Computed values

Calculations on Ca3MgAl8 in R3m with r2SCAN meta-GGA yield a formation energy of -0.27 eV/atom.
With r2SCAN meta-GGA, we obtain for Na2MgGeO4 in Pc an electronic permittivity by r2SCAN of 2.59.
Calculations on HfNi4Pd in F-43m with a calculation of the electrons' pair interaction (RPA screening on LDA's bands) yield a screened Coulomb repulsion μ of 0.45.
Calculations on BaTa2V2O11 in R-3m with r2SCAN meta-GGA yield a magnetic moment of 0.00 μB/atom.